Crystal	Space group	Theory	Remark	Surface energy γ [J/m²]
(112)-oriented ordered ZnTe0.5S0.5 surface	P-4m2	r2SCAN+rVV10	-	0.44
(001)-oriented Cu2CdGeTe4 surface	I-42m	r2SCAN+rVV10	may be polar	0.90